| formula | case | method | remark | energy of the switched state referenced to the as-built state, dopants staying on the same sites [meV per formula unit] | half the switched polarization along c [μC/cm2] |
|---|---|---|---|---|---|
| Pca2₁ HfO2 with Sr on 6.25% and Ta on 12.5% of the cation sites | mechanically free, single SQS configuration Hf26Ta4Sr2O64, uniform polarization flip, spacer layers turn polar and polar layers turn into spacers | LDA | not checked against measurements | 4.4 | 53.5 |
| polar o-Hf0.5Zr0.5O2 with 12.5% of the cations replaced by La and 3.12% of the O sites left vacant as compensation | biaxially strained (+2%) (001) film, single Hf14Zr14La4O62 SQS, coherent polarization reversal, O-crossing path through Pbcm (cation planes traversed) | PBEsol | not checked against measurements; the polar phase is strongly distorted; includes an atom's hop to another site | 43.4 | 78.2 |
| Ti-alloyed polar Pca2₁ HfO2 with Ti on 6.25% of cation sites | (001) film, +1% biaxial strain, Hf30Ti2O64 SQS cell, homogeneous polarization switching with polar and spacer layers interchanged | r²SCAN+rVV10 | not checked against measurements | 0.0 | 49.1 |
| Ti-alloyed polar Pca2₁ Hf0.25Zr0.75O2 with Ti on 3.12% of cation sites | mechanically free, single SQS configuration Zr24Hf7TiO64, uniform polarization flip, spacer layers turn polar and polar layers turn into spacers | r²SCAN+rVV10 | not checked against measurements | 0.9 | 53.3 |
| Pca2₁ HfO2 with La on 6.25% and Ta on 6.25% of the cation sites | ε = +2% (biaxial), (001) film, Hf28La2Ta2O64 SQS supercell, uniform P reversal along the tetragonal-mediated path | LDA | not checked against measurements; the tetragonal structure is no minimum here, so the path may pass by others | -5.9 | 48.1 |
| O-deficient orthorhombic Pca2_1 HfO2 with uncompensated vacancies on 3.12% of the O sites | (111) orientation, 0% equibiaxial strain, Hf32O62 simulation cell, homogeneous P reversal via polar/spacer layer role exchange | PBEsol | not checked against measurements | 13.1 | 55.2 |